Simulation summary

MgPdF4 (magnesium palladium fluoride), thin film exposing the (010) face, ~13 Å thick ({110} of the parent tetragonal lattice) by PBEsol+DMFT -> largest long-lived d-shell local moment in the paramagnetic state 1.895 Bohr magnetons, largest instantaneous d-electron local moment 1.924 Bohr magnetons
SrRuCoO6 (strontium ruthenium cobalt oxide) (space group No. 149) by PBEsol+DMFT -> largest long-lived d-shell local moment in the paramagnetic state 0.845 Bohr magnetons, largest instantaneous d-electron local moment 1.833 Bohr magnetons